elementary step AlH(CH₃)₂* → Al(CH₃)₂* + H* on NiAl(110) (Al/Ni termination, Ni precoverage 22.4 nm⁻²), in-plane cell area 0.94 nm² by rev-vdW-DF2 -> TS Al···H distance (bond cleavage) 2.04 Å, rigid-slab imaginary frequency at the first-order saddle point, given as a positive number 335 cm^-1, net Bader charge of the adsorbate at the transition state 0.56 e, E_ZPE(TS) − E_ZPE(IS) -0.06 eV